amorphous SiO2 between Mo(110) electrodes with 1.8 more O per nm², O atom (bonded to 3 Mo at 2.00 to 2.10 Å; 1.2 Å outside the electrode's outer plane) in a stack by r2SCAN ΔSCF (remark: atoms' shifts narrowly missed their lab check; one small model of the interface; the stack has a lower, rebuilt form; the shift's zero is unsure by a few tenths of an eV) -> O 1s BE shift (reference: mean peak position in amorphous SiO2, 3–5.5 Å from the metal) -2.21 eV
bixbyite In2O3 in Ia-3, O self-interstitial, charge -2, atom: O with 4 In at 2.14 to 2.21 Å and 6 O at 2.56 to 2.61 Å, part of the defect by r2SCAN ΔSCF (remark: such values missed their lab check) -> EB(O 1s) − EB(O 1s, perfect crystal) -2.16 eV, initial-state component of the oxygen 1s XPS chemical shift, referenced to the defect-free host -2.24 eV, core-hole screening component of the oxygen 1s XPS chemical shift vs. the defect-free crystal 0.08 eV
amorphous 1:2:1 indium-gallium-zinc oxide, O atom (of a hydroxyl; neighbours Ga at 2.03 Å (which has 5 O), Ga at 2.05 Å (5 O), Zn at 2.22 Å (5 O); H at 0.981 Å; 0.98 Å from the defect) at interstitial H (charge +1; as a hydroxyl; nearest metals Ga at 2.4 Å, Ga at 2.4 Å, Zn at 2.4 Å, Ga at 2.7 Å and Zn at 2.9 Å) by LAK ΔSCF on r2SCAN geometries (remark: a learned potential made the glass; without the cell's charged background, about 0.2 eV higher per unit of positive charge) -> oxygen 1s core-level binding energy minus its mean value in the film without defects 1.10 eV
bare Rh(111) surface, O atom (bonded to 3 Rh of the surface) of reacted O3 (split into O (on Rh) and O2 (on Rh)), at a coverage of 1.01/nm² by r2SCAN ΔSCF on r2SCAN+rVV10 geometries (remark: not checked against measurements; other products may be lower) -> O 1s XPS BE shift (ref. O bonded to O in O3 gas, adsorbate-free surface WF added) -6.81 eV, O 1s XPS shift, initial-state part (ref. O bonded to O in O3 gas, Φ of adsorbate-free surface added) -1.37 eV, final-state contribution to the O 1s core-level shift relative to O bonded to O in gas-phase O3 after adding the work function of the adsorbate-free surface -5.44 eV
bare Mo(110), O atom (in C10H14CuO4; bonded to C, and to 2 Mo of the surface; O-C 1.45 Å, O-surface Mo 2.10 to 2.18 Å) of the adsorbed product of the step Cu(acac)2 → Cu(acac)* + acac*, coverage 0.89 per nm² by r2SCAN ΔSCF on r2SCAN+rVV10 geometries (remark: not checked against measurements; the product may have lower forms) -> O 1s CLS relative to O coordinated to 2 H in an isolated H2O molecule, with the pre-adsorption surface work function added -4.20 eV, O 1s BE shift due to initial-state effects, relative to O with bonds to 2 H in H2O vapor, with the adsorbate-free surface's WF added 1.35 eV, screening contribution to the O 1s binding energy shift with respect to O bound to 2 H in gaseous H2O, with the work function of the adsorbate-free surface added -5.55 eV
a-InGaZnO4 at a low density of 4.75 g/cm³, O atom (of a hydroxyl; neighbours Zn at 1.96 Å (which has 4 O), Zn at 2.02 Å (4 O), In at 2.52 Å (5 O); H at 0.963 Å; 0.96 Å from the defect) at interstitial H (charge +1; as a hydroxyl; nearest metals Zn at 2.6 Å, Zn at 2.6 Å and In at 3.1 Å) by r2SCAN ΔSCF (remark: a learned potential made the glass; without the cell's charged background, about 0.2 eV higher per unit of positive charge) -> oxygen 1s core-level binding energy minus its mean value in the film without defects 2.17 eV
amorphous In-Ga-Zn oxide (In:Ga:Zn = 2:3:1), O atom (of those within 4 Å) whose 1s level changes most at an O vacancy holding one H (charge +1) by HSE06 ΔSCF on r2SCAN geometries (remark: not checked against measurements; a learned potential made the glass; without the cell's charged background, about 0.2 eV higher per unit of positive charge; some sites include a lasting rearrangement of the glass) -> average O 1s binding energy shift of 6 sites with respect to the O average in the defect-free film 0.18 eV, Eb(O 1s, lowest of 6 sites) − Eb(O 1s, defect-free film mean) -0.31 eV, ΔBE(O 1s) relative to the O mean in the defect-free film (max of 6 sites) 0.72 eV
nitrided SiO2 on Si(001), O atom (bonded to 2 Si at 1.62 to 1.65 Å with an angle of 153°; 3.1 Å from the defect's centre; 0.9 Å into the amorphous SiO2 from the interface) at an N dangling bond (backed by two Si) with S in place of the N (charge 0; 2.1 Å into the amorphous SiO2 from the interface) in a stack by PBEsol ΔSCF on HSE06 geometries (remark: atoms' shifts narrowly missed their lab check; one small model of the interface) -> EB(O 1s, with defect) − EB(O 1s, same atom without defect) 0.11 eV, initial-state part of the defect-induced O 1s BE shift (same atom, with vs. without the defect) 0.19 eV, core-hole screening contribution to the O 1s shift with respect to the same atom in the absence of the defect -0.08 eV
wurtzite BeO in P6_3mc, vacant O site, charge +2, atom: O with 4 Be at 1.55 to 1.69 Å, 2.7 Å from the defect by HSE06 ΔSCF on r2SCAN geometries (remark: such values missed their lab check) -> EB(O 1s) − EB(O 1s, perfect crystal) 1.51 eV
hydroxylated α-cristobalite SiO2(101) (single silanols, 4.9 OH/nm²), O atom (in Cl2HOSi; bonded to H and Si; accepting an H bond from O, donating an H bond to O) of the adsorbed product of the step O-SiCl3* + H2O → O-SiCl2(OH)* + HCl (earlier: SiCl4 binds at O-H and loses Cl as HCl), at a coverage of 0.61/nm² by HSE06 ΔSCF on r2SCAN+rVV10 geometries (remark: not checked against measurements; the product may have lower forms) -> ΔEB(O 1s) relative to O bound to 2 H in H2O(g) -1.37 eV
bare Ru(0001) surface, O atom (in Cl3MoO; bonded to Mo, and to Ru of the surface) of the adsorbed product of the step MoOCl4 → MoOCl3* + Cl*, at a coverage of 0.99/nm² by r2SCAN ΔSCF on r2SCAN+rVV10 geometries (remark: not checked against measurements; the product may have lower forms) -> O 1s core-level shift (CLS) from O bound to Mo in gas-phase MoOCl4 after conversion to the vacuum scale by adding the adsorbate-free surface's work function -4.17 eV, O 1s XPS shift due to initial-state effects, relative to Mo-bound O in MoOCl4 vapor, after adding the work function of the surface without adsorbate -1.29 eV, O 1s BE shift due to final-state effects, referenced to O bound to Mo in MoOCl4 vapor (WF of the adsorbate-free surface added to the BE) -2.88 eV
(001)Si/Si4O5N2 structure, O atom (bonded to 2 Si at 1.59 to 1.76 Å with an angle of 162°; 2.2 Å from the defect's centre; 2.5 Å into the amorphous Si4O5N2 from the interface) at interstitial H (charge -1; 4.2 Å into the amorphous Si4O5N2 from the interface) in a stack by HSE06 ΔSCF (remark: atoms' shifts narrowly missed their lab check; one small model of the interface) -> EB(O 1s, with defect) − EB(O 1s, same atom without defect) -1.97 eV
amorphous In-Ga-Zn oxide (In:Ga:Zn = 1:1:2), O atom (of a hydroxyl; neighbours Ga at 1.88 Å (which has 4 O), Zn at 2.03 Å (3 O), In at 2.30 Å (6 O); H at 1.033 Å; 1.03 Å from the defect) at interstitial H (charge -1; as a hydroxyl; nearest metals Ga at 2.3 Å, Zn at 2.4 Å, Zn at 2.5 Å, Ga at 2.6 Å and In at 2.8 Å) by r2SCAN ΔSCF (remark: a learned potential made the glass; metals trap two of the electrons, and in HSE06 such forms are almost never as stable as charge +1; includes a lasting rearrangement of the glass; without the cell's charged background, about 0.2 eV higher per unit of positive charge) -> oxygen 1s core-level binding energy minus its mean value in the film without defects 1.52 eV
amorphous 4:2:3 indium-gallium-zinc oxide, O atom (neighbours Ga at 1.82 Å (which has 4 O), Zn at 2.06 Å (4 O), Zn at 2.06 Å (4 O), In at 2.33 Å (5 O); 3.4 Å from the defect) at an O vacancy holding one H (charge +1; as H on metal; the missing O was bonded to 3 In; nearest metals In at 2.0 Å, In at 2.5 Å, Zn at 2.8 Å, In at 2.9 Å and In at 3.3 Å) by r2SCAN ΔSCF (remark: not checked against measurements; a learned potential made the glass; without the cell's charged background, about 0.2 eV higher per unit of positive charge) -> oxygen 1s core-level binding energy minus its mean value in the film without defects 0.71 eV
amorphous In-Ga-Zn oxide (In:Ga:Zn = 3:2:1), O atom (neighbours Ga at 1.92 Å (which has 3 O), In at 2.13 Å (6 O), In at 2.16 Å (5 O); 3.0 Å from the defect) at an O vacancy (charge 0; the missing O was bonded to 3 In and 1 Ga; nearest metals Ga at 1.4 Å, In at 1.8 Å, In at 2.3 Å, In at 2.9 Å and Ga at 3.7 Å) by r2SCAN ΔSCF (remark: not checked against measurements; a learned potential made the glass; the structure isn't a minimum in HSE06) -> oxygen 1s core-level binding energy minus its mean value in the film without defects -0.19 eV
Si-terminated bare CoSi2(111) surface (outermost trilayer Si-Co-Si), O atom (in CHO; bonded to C, and to Si of the surface) of reacted HCOOH (split into OH (on Si) and CHO (on Co and Si)), at a coverage of 0.91/nm² by PBEsol ΔSCF on r2SCAN+rVV10 geometries (remark: not checked against measurements; other products may be lower) -> O 1s core-level shift (CLS) from O bound to C in gas-phase HCOOH after conversion to the vacuum scale by adding the adsorbate-free surface's work function -1.93 eV
ordered Hf0.5Zr0.5O2 in Pc, O self-interstitial, polar orthorhombic phase, Hf and Zr in alternate (001) planes, charge 0, on the O site with 2 Zr at 2.04 to 2.16 Å and 1 Hf at 2.13 Å, atom: O with 1 O at 1.46 Å, 2 Zr at 2.08 to 2.13 Å and 1 Hf at 2.73 Å, bonded to the defect's own O by r2SCAN ΔSCF (remark: such values missed their lab check) -> O 1s XPS chemical shift vs. the equivalent site in the defect-free crystal 2.47 eV, O 1s core-level binding energy shift relative to the average over O sites in the perfect crystal 2.25 eV, O 1s initial-state CLS vs. the equivalent site in defect-free bulk 2.37 eV, final-state term of the O 1s CLS (referenced to the equivalent site in the defect-free bulk) 0.10 eV
amorphous 2:1:2 indium-gallium-zinc oxide, O atom (neighbours Ga at 1.82 Å (which has 5 O), Zn at 1.87 Å (4 O), Zn at 1.95 Å (5 O)), quenched, defect-free, sample ID 2 by LAK ΔSCF on r2SCAN geometries (remark: not checked against measurements; a learned potential made the glass) -> oxygen 1s core-level binding energy minus its mean value in the film without defects -0.17 eV
Al2O3-covered Al0.25Ga0.75N(0001), O atom (bonded to 2 Al at 1.69 to 1.73 Å with an angle of 120°; 3.4 Å from the defect's centre; 4.9 Å into the amorphous Al2O3 from the interface at the Ga face (0001) of Al0.25Ga0.75N) at an O vacancy (charge 0; 3.9 Å into the amorphous Al2O3 from the interface at the N face (000-1) of Al0.25Ga0.75N) in a stack by PBEsol ΔSCF on HSE06 geometries (remark: atoms' shifts narrowly missed their lab check; one small model of the interface; the glass has partly ordered) -> EB − ⟨EB⟩ for O 1s (average taken inside the amorphous Al2O3 without the defect) -1.32 eV, O 1s ΔBE (initial-state part, ref. mean BE inside a-Al2O3 without the defect) -1.20 eV, total minus initial-state O 1s BE shift, both measured from the mean line inside the amorphous Al2O3 with the defect absent -0.12 eV
Ga-Zn-O in the amorphous phase (Ga:Zn at. ratio 2:1), O atom (neighbours Ga at 1.89 Å (which has 4 O), Ga at 1.91 Å (4 O), Zn at 2.11 Å (4 O), Zn at 2.20 Å (4 O)), quenched, defect-free, sample ID 2 by LAK ΔSCF on r2SCAN geometries (remark: not checked against measurements; a learned potential made the glass) -> oxygen 1s core-level binding energy minus its mean value in the film without defects 0.55 eV
a-Al2O3-coated a-InGaZn4O7, O atom (bonded to 1 H at 0.98 Å, 1 Al at 1.92 Å and 1 Zn at 2.07 Å; bonded to the added H; 0.1 Å into the amorphous InGaZn4O7 from the interface) at C on O's site with added H (charge +4; spin moment 1 μB; 1.6 Å into the amorphous InGaZn4O7 from the interface) in a stack by r2SCAN ΔSCF on HSE06 geometries (remark: atoms' shifts narrowly missed their lab check; one small model of the interface; the mean of any spin-split line; includes a wider rearrangement of the stack; a lower structure may be missing) -> EB(O 1s, with defect) − EB(O 1s, same atom without defect) 2.21 eV
m-HfO2(001) between two Ti3AlC(001) contacts, O atom (bonded to 4 Hf at 2.06 to 2.33 Å; 3.9 Å into the monoclinic HfO2(001) from the electrode's outer plane) in a stack by r2SCAN ΔSCF (remark: atoms' shifts narrowly missed their lab check; one small model of the interface; the stack's own moments are left out; the shift's zero is unsure by a few tenths of an eV) -> O 1s peak shift towards higher binding energy from the average position in monoclinic HfO2(001) at 3 to 5.5 Å from the metal surface 0.14 eV
a-SiO2/a-InGaZnO4 stack (model 2), O atom (bonded to 2 Si at 1.67 to 1.72 Å and 1 In at 2.28 Å; 4.9 Å from the defect's centre; 1.8 Å into the amorphous SiO2 from the interface) at an O vacancy (charge +2; 0.4 Å into the amorphous SiO2 from the interface) in a stack by r2SCAN ΔSCF on HSE06 geometries (remark: atoms' shifts narrowly missed their lab check; one small model of the interface; includes a wider rearrangement of the stack) -> EB(O 1s, with defect) − EB(O 1s, same atom without defect) 1.46 eV
(0001)-oriented α-Al2O3 with its surface hydroxylated to 15.3 bridging OH per nm², O atom (in F4HMoO; bonded to H and Mo; accepting 2 H bonds from O) of the adsorbed product of the step O-MoF5* + H2O → O-MoF4(OH)* + HF (earlier: MoF6 binds at O-H and loses F as HF), at a coverage of 0.73/nm² by HSE06 ΔSCF on r2SCAN+rVV10 geometries (remark: not checked against measurements; the product may have lower forms; less sure, as electrons probably drifted into a level that the hole pulls down) -> ΔEB(O 1s) relative to O bound to 2 H in H2O(g) -2.93 eV
amorphous 5:1:3 indium-gallium-zinc oxide, O atom (neighbours Ga at 1.84 Å (which has 4 O), Zn at 1.94 Å (4 O), In at 2.08 Å (5 O); 3.46 Å from the defect) at an O vacancy (charge +2; the missing O was bonded to 3 In and 1 Zn; nearest metals Zn at 2.1 Å, In at 2.5 Å, In at 2.8 Å, In at 2.9 Å and Zn at 3.2 Å) by LAK ΔSCF on r2SCAN geometries (remark: not checked against measurements; a learned potential made the glass; includes a lasting rearrangement of the glass; without the cell's charged background, about 0.2 eV higher per unit of positive charge) -> oxygen 1s core-level binding energy minus its mean value in the film without defects 0.64 eV
amorphous 3:1:1 indium-gallium-zinc oxide, O atom (neighbours Ga at 1.82 Å (which has 5 O), Zn at 1.93 Å (4 O), In at 2.11 Å (5 O); 2.78 Å from the defect) at an O vacancy (charge +2; the missing O was bonded to 2 In and 1 Zn; nearest metals In at 2.6 Å, In at 2.6 Å, Zn at 2.9 Å, Ga at 3.1 Å and In at 3.5 Å) by LAK ΔSCF on r2SCAN geometries (remark: not checked against measurements; a learned potential made the glass; includes a lasting rearrangement of the glass; without the cell's charged background, about 0.2 eV higher per unit of positive charge) -> oxygen 1s core-level binding energy minus its mean value in the film without defects -0.34 eV
HfO2/SiO2 (La-doped) on Si(001), O atom (bonded to 1 Si at 1.64 Å and 2 Hf at 2.14 to 2.16 Å; 0.4 Å into the amorphous SiO2 from the SiO2/HfO2 interface nearest the channel's upper face) in a stack by HSE06 ΔSCF (remark: atoms' shifts narrowly missed their lab check; one small model of the interface) -> O 1s BE shift (vs. mean line inside the a-SiO2 on top of the channel) -0.46 eV
rutile GeO2 in P42/mnm, Y on Ge's site, charge -1, atom: O with 2 Ge at 1.82 Å and 1 Y at 2.13 Å, 2.1 Å from the defect by r2SCAN ΔSCF (remark: such values missed their lab check) -> EB(O 1s) − EB(O 1s, perfect crystal) -1.10 eV, initial-state component of the oxygen 1s XPS chemical shift, referenced to the defect-free host -1.32 eV, core-hole screening component of the oxygen 1s XPS chemical shift vs. the defect-free crystal 0.22 eV
amorphous 10:1:1 indium-gallium-zinc oxide, O atom (of a hydroxyl; neighbours In at 2.08 Å (which has 5 O), In at 2.21 Å (6 O); H at 0.983 Å; 0.98 Å from the defect) at interstitial H (charge -1; as a hydroxyl; nearest metals In at 2.5 Å, In at 2.8 Å, In at 2.8 Å, Ga at 2.8 Å and Zn at 2.9 Å) by r2SCAN ΔSCF (remark: a learned potential made the glass; it may ionize in a larger cell; metals trap two of the electrons, and in HSE06 such forms are almost never as stable as charge +1; includes a lasting rearrangement of the glass; without the cell's charged background, about 0.2 eV higher per unit of positive charge) -> oxygen 1s core-level binding energy minus its mean value in the film without defects 0.75 eV
baddeleyite-type HfO2, Pd-for-Hf substitution, charge 0, atom: O with 1 Pd at 1.96 Å and 2 Hf at 2.07 to 2.10 Å, 2.0 Å from the defect by r2SCAN ΔSCF (remark: such values missed their lab check) -> O 1s XPS chemical shift vs. the equivalent site in the defect-free crystal 0.45 eV, O 1s core-level binding energy shift relative to the average over O sites in the perfect crystal 0.21 eV, O 1s initial-state CLS vs. the equivalent site in defect-free bulk 1.05 eV, final-state term of the O 1s CLS (referenced to the equivalent site in the defect-free bulk) -0.60 eV
In-Zn-O in the amorphous phase (In:Zn at. ratio 2:1), O atom (neighbours Zn at 2.03 Å (which has 4 O), In at 2.16 Å (5 O), In at 2.21 Å (5 O), In at 2.47 Å (6 O); 2.4 Å from the defect) at interstitial H (charge -1; as H on metal; nearest metals In at 1.8 Å, In at 1.9 Å, Zn at 2.9 Å, In at 3.0 Å and Zn at 3.4 Å) by r2SCAN ΔSCF (remark: not checked against measurements; a learned potential made the glass; usually not the lowest form at this charge; without the cell's charged background, about 0.2 eV higher per unit of positive charge) -> oxygen 1s core-level binding energy minus its mean value in the film without defects -0.11 eV
ZrO2/SiO2 (IL)/Si(001), O atom (bonded to 4 Zr at 2.04 to 2.79 Å; 0.6 Å into the amorphous ZrO2 from the SiO2/ZrO2 interface nearest the channel's upper face) in a stack by r2SCAN ΔSCF on HSE06 geometries (remark: atoms' shifts narrowly missed their lab check; one small model of the interface; a final state kept from drawing electrons into an empty level; includes this model's interface dipole) -> O 1s BE shift (vs. mean line inside the a-SiO2 on top of the channel) -1.09 eV